Simulation summary

SnBiSbTe4, sheet / optB88-vdW (remark: doubtful) / electron affinity: 4.63 eV
PtSSe, sheet, two layers, turned 180°, Se over Se / r2SCAN+rVV10 (remark: doubtful) / electron affinity: 5.33 eV